DFT results

H interstitial defect in the vicinity of the nitrided SiO2/4H-SiC{0001} polar-face interface, 1.0 Å into the 4H-SiC from interface 1, the Si face, (0001), of 4H-SiC against nitrided SiO2, bonded to 1 C + 1 Si at charge +1, bonded to 2 Si at charge -1
functional: HSE06
remark: one site in one model; its depth differs with its charge
total spin magnetisation in charge state -1: 0.00 Bohr magnetons
closest-neighbor bond length of the H atom, to Si, charge state -1: 1.737 angstrom
partial charge of the hydrogen atom from intrinsic atomic orbitals, charge state -1: -0.31 e

O_i near the a-HfO2/a-InGaZnO4 interface, 1.4 Å into the amorphous InGaZnO4 from interface 1, bonded to 1 O at charge +2, bonded to 1 Ga + 3 Zn at charge -2
functional: HSE06
remark: one site in one model
total spin magnetisation in charge state +1: 1 Bohr magnetons
nearest-neighbour distance of the O atom (O–O), q = +1: 1.293 angstrom
partial charge of the oxygen atom from intrinsic atomic orbitals, charge state +1: -0.25 e
max. Hirshfeld spin per atom (O, q = +1): 0.51 Bohr magnetons

near-interface Ti_Hf in an a-HfO2/a-SiO2 stack, 0.4 Å into the amorphous HfO2 from interface 2, at a site bonded to 7 O
functional: HSE06
remark: one site in one model
total spin magnetisation in charge state -3: 1 Bohr magnetons
closest-neighbor bond length of the Ti atom, to O, charge state -3: 2.024 angstrom
partial charge of the titanium atom from intrinsic atomic orbitals, charge state -3: 1.29 e
max. Hirshfeld spin per atom (Ti, q = -3): 0.89 Bohr magnetons

near-interface H interstitial at coherently strained Al0.5Ga0.5N on GaN(0001), 5.3 Å into the GaN from interface 1, the Ga face, (0001), of GaN against Al0.5Ga0.5N, bonded to 1 N at charge +1, bonded to 3 Ga at charge -1
functional: HSE06
remark: one site in one model
total spin magnetisation in charge state 0: 1 Bohr magnetons
partial charge of the hydrogen atom from intrinsic atomic orbitals, charge state 0: 0.05 e
max. Hirshfeld spin per atom (H, q = 0): 0.36 Bohr magnetons

O vacancy plus added H and F near the interface between amorphous HfO2 and the amorphous InGa3Zn2O8 beneath it, 0.2 Å into the amorphous HfO2 from interface 1
functional: HSE06
remark: one site in one model
total spin magnetisation in charge state +2: 0.00 Bohr magnetons

interstitial O near the interface of amorphous Al2O3 on amorphous InGaZn4O7, 5.4 Å into the amorphous Al2O3 from interface 2, bonded to 1 O at charge +2, bonded to 4 Al at charge -2
functional: HSE06
remark: one site in one model
total spin magnetisation in charge state +2: 2 Bohr magnetons
nearest-neighbour distance of the O atom (O–O), q = +2: 1.199 angstrom
partial charge of the oxygen atom from intrinsic atomic orbitals, charge state +2: 0.17 e
max. Hirshfeld spin per atom (O, q = +2): 1.03 Bohr magnetons

V_O with added N near the a-Al2O3/a-InGa3Zn2O8 interface, 4.9 Å into the amorphous InGa3Zn2O8 from interface 1
functional: HSE06
remark: one site in one model
total spin magnetisation in charge state +3: 0.00 Bohr magnetons
closest-neighbor bond length of the N atom, to O, charge state +3: 1.201 angstrom
partial charge of the nitrogen atom from intrinsic atomic orbitals, charge state +3: -0.07 e

V_O with added N near the a-SiO2/a-InGaZnO4 interface, 6.4 Å into the amorphous InGaZnO4 from interface 1
functional: HSE06
remark: one site in one model
total spin magnetisation in charge state -1: 0.00 Bohr magnetons
closest-neighbor bond length of the N atom, to Ga, charge state -1: 1.883 angstrom
partial charge of the nitrogen atom from intrinsic atomic orbitals, charge state -1: -1.09 e

interstitial O near the interface of amorphous HfO2 on amorphous In3GaZn2O8, 1.8 Å into the amorphous In3GaZn2O8 from interface 1, bonded to 1 Hf + 1 In + 1 O at charge +2, bonded to 2 Hf + 1 Zn at charge -2
functional: HSE06
remark: one site in one model
total spin magnetisation in charge state 0: 0.00 Bohr magnetons
nearest-neighbour distance of the O atom (O–O), q = 0: 1.417 angstrom
partial charge of the oxygen atom from intrinsic atomic orbitals, charge state 0: -0.42 e

single Ar atom on a pristine freestanding 1H-WS2 monolayer, at the transition state for passing through
functional: r2SCAN+rVV10
total m_spin: 0.00 Bohr magnetons

an N vacancy near the interface of amorphous Al2O3 on amorphous Si3N4, 0.2 Å into the amorphous Si3N4 from interface 2, at a site bonded to 2 Al + 2 Si
functional: HSE06
remark: one site in one model; the defect moves or rebonds away from this site
total spin magnetisation in charge state +2: 1 Bohr magnetons
smallest Si-Al spacing across the vacancy for defect charge +2: 2.58 angstrom
max. Hirshfeld spin per atom (Al, q = +2): 0.23 Bohr magnetons

substitutional N on one Se site with an adjacent Se vacancy on the opposite side of free-standing monolayer 2H-WSe2
functional: HSE06
remark: such sites, shapes and spins missed their lab check
total magnetic moment (spin only) in charge state +1: 0.0 Bohr magnetons
N–W bond length to the nearest neighbor (q = +1): 1.94 angstrom
net Bader charge of N in the +1 charge state: -1.48 e
total magnetic moment (spin only) in charge state 0: 1 Bohr magnetons
N–W bond length to the nearest neighbor (q = 0): 1.94 angstrom
net Bader charge of N in the 0 charge state: -1.46 e